DFT results

r²SCAN ΔSCF on r²SCAN+rVV10 geometries run on bare (0001) surface of α-Al2O3, C atom (in C9H24HfN3; bonded to 3 H and N; one of 3 alike) of the adsorbed product of the step Hf(NEtMe)4 → Hf(NEtMe)3* + NEtMe*, adsorbate coverage of 0.73 per nm² (remark: not checked against measurements; the product may have lower forms) finished: core-level C 1s binding-energy shift (relative to C bonded to 3 H and N in gaseous Hf(NEtMe)4, a mean over 4 such atoms) = -0.38 eV, initial-state part of the C 1s shift (relative to C bonded to 3 H and N in gaseous Hf(NEtMe)4, a mean over 4 such atoms) = 0.36 eV, final-state (screening) part of the C 1s shift (relative to C bonded to 3 H and N in gaseous Hf(NEtMe)4, a mean over 4 such atoms) = -0.74 eV
PBEsol run on bare GaN(10-10), band of the rock of CH3 bonded to N (the 3rd highest in wavenumber of 3 such; one mode per cell) at the reacting site after the step Hf(NMe2)4 → Hf(NMe2)3* + NMe2*, 1.0 nm² cell (remark: not checked against measurements; the product may have lower forms; rough, from few k-points) finished: infrared intensity (per cell, summed over both in-plane directions) = 1.3 km/mol